Simulation summary

When Mg2TiSiN4 [Pmn21] is calculated with r²SCAN, the energy of formation is -1.42 eV/atom.